Simulation summary

Cs4AuCuAs2 [C2/m], at 6 GPa
functional: r2SCAN meta-GGA
first-shell Cs bond distance (max.): 4.073 Å
relative change in volume ΔV/V0: -18.29 %

ordered Cs₀.₅Rb₀.₅AuO₂ [Amm2], pressure: 3 GPa
functional: HSE06 hybrid DFT
first-shell Cs bond distance (max.): 2.951 Å
relative change in volume ΔV/V0: -12.82 %